With HISS, we obtain for Bi1 Li1 O6 Sc2 (space group R3, rhombohedral) (biaxially strained by -2.25% in the (0001) plane, cell otherwise fixed) an electron effective mass of 0.83 m0.
Calculations on delafossite ScCuO2 (space group R-3m, rhombohedral) (+1.5% (0001) biaxial strain) with HSE yield an electron effective mass of 0.69 m0.
With rMS-RPBEl, we obtain for Mg2 S3 Te1 Zn2 (space group Cm, monoclinic) an electron effective mass of 0.20 m0.
Calculations on CFN (space group Imm2) (at 1 GPa) with rSCAN yield an electron effective mass of 0.76 m0.
Calculations on Ni1 Pt2 Si3 Ti3 (space group Imm2, orthorhombic) with r²SCAN yield an electron effective mass of 1.51 m0.
With MVS, we obtain for F1 H1 O1 Sr1 (space group P6_3mc, hexagonal) (applied [1-100]–[11-20] shear of +3%) an electron effective mass of 0.52 m0.
With GGA-PBEsol, we obtain for GaBPAs (space group R3m) an electron effective mass of 0.31 m0.
Calculations on Ir1 N1 Te1 (space group P2_1/c, monoclinic) with r²SCAN (remark: doubtful: two programs disagree under PBEsol) yield an electron effective mass of 0.64 m0.